compound  symmetry  case  method  remark  result  measured
KRb3Al4As4O2  #1  -  r²SCAN  doubtful  hole mass (harmonic mean over directions) 0.485 m_e  -
MoNi2  Cmcm  (001) surface, 6.2 Å film  SevenNet-0 (machine-learned potential)  -  surface energy 2.24 J/m2  -
KRuTeO6  #149  (11-20) surface plane, t_film = 5.2 Å  r²SCAN  not the ground state  ionization energy 5.38 eV  -
Ba2S  #129  neutral Ba vacancy (5-fold site), S-rich limit, 24-atom supercell  PET-OMat-S (machine-learned potential)  -  defect formation energy -0.29 eV  -
ordered AlAs0.875Sb0.125  #8  -  HSE  -  calculated widest gap near the Fermi level 1.683 eV; calculated gap between filled and empty levels 1.683 eV  -
Zr2Pd2Ag2InAl  #115  neutral antisite In on the Pd sublattice, 32-atom simulation cell  r²SCAN  -  density of states within about 0.4 eV of the Fermi level 0.323 states/eV per atom  -
MgNiO3  R-3  neutral Mg-on-Ni antisite, 40-atom cell  PBEsol+U  -  net spin moment of the cell 2 μB; largest spin moment on one atom 0.265 μB  -
Sc2Co3Al  -  (10-10)-oriented film, roughly 9 angstroms thick, using the ordered phase's crystallographic axes, outermost cobalt atoms replaced by iridium  r²SCAN  -  calculated band gap 0.00 eV  -
BaMo2F8  #71  (010) surface plane, t_film = 8.3 Å  HSEsol  not the ground state  ionization energy 6.39 eV  -
BaMnAs2O8  #12  (110) surface plane, t_film = 8.9 Å  PBEsol+U  not the ground state  ionization energy 6.21 eV  -
Lu2GeSiO7  #8  neutral O vacancy (site 2 of 5), 33-site supercell, all Δμ = 0 relative to the elemental phases  MACE-MPA-0 (machine-learned potential)  -  defect formation energy 6.00 eV  -
ZnO (zinc oxide)  #216  Sn at the Zn position, 1 out of 16  AK13  -  calculated widest gap near the Fermi level 1.447 eV; calculated gap between filled and empty levels 1.447 eV  undoped ZnO (zinc blende, F-43m): band gap 3.27 eV
MgPd4In3  I4/mmm  -  r2SCAN+D3(BJ)-ATM  -  density of states within about 0.4 eV of the Fermi level 0.324 states/eV per atom  -
YAu8Al2  #12  -  PET-OMAD-S (machine-learned potential)  -  energy of formation -0.43 eV/atom  -
1T-HfTe2  P-3m1  Sb substituting for Hf, 1 in 9  r2SCAN+rVV10  doubtful  density of states within about 0.4 eV of the Fermi level 0.241 states/eV per atom  -
Ta3Mo2Fe  #123  -  GGA-PBEsol  -  bulk modulus 242 GPa  -
D0a NbPt3  -  -  r²SCAN  -  calculated band gap 0.00 eV  -
MgZn2O3  #164  (11-20) surface plane, t_film = 9.0 Å  r2SCAN+D3(BJ)  -  surface energy 2.24 J/m2  -
BaCaGa  P4/nmm  -  MACE-MPA-0 (machine-learned potential)  without LO-TO splitting  top optical phonon 175 cm-1  -
InGa4Al3As8  #6  Fe at the Ga position (site 4 of 4), 1 out of 16  BEEF-vdW  doubtful: it includes the strain energy of another functional's geometry  substitution energy 1.77 eV  -
CaPb  P4/mmm  -  r2SCAN+SOC  doubtful  mean Fermi velocity 9.625 10⁵ m/s  -
Sn2HgBi2  #127  (100) surface plane, t_film = 12.9 Å  optB86b-vdW  doubtful: it includes the strain energy of another functional's geometry  surface energy 0.44 J/m2  -
Sr3Cu2O7  I4/mmm  Ca substituting for Sr (9-fold site), 1 in 12  r²SCAN  -  substitution energy 0.03 eV  -
VRuRhZn  F-43m  (110) surface, 8.4 Å film  HISS+SOC  doubtful: it includes the strain energy of another functional's geometry  surface energy 2.87 J/m2  -